Simulation summary

r²SCAN+rVV10 predicts that the reaction Si-H* + SnCl4 → Si-SnCl3* + HCl on 2×1-reconstructed Si(100) with both atoms of each dimer terminated by one H apiece (surface cell area 1.18 nm²) (remark: not checked against measurements) has a ΔE_rxn (separated reactants → adsorbed products) of -0.57 eV and a desorption energy of the gaseous by-product of 0.27 eV. transition-state theory on r²SCAN+rVV10 gives tetrakis(dimethylamido)hafnium adsorbed on a full inhibitor layer of 1,3-diisopropylimidazol-2-ylidene (bound by IiPr → IiPr*; 1.3 per nm²) on Cu(111) (clean surface) (1.48 nm² supercell, gas pressure 10 Pa) (remark: not checked against measurements; with estimated vibrations) a log10 of the equilibrium fractional coverage by the intact molecule at 250 °C, ignoring reactions of -7.3.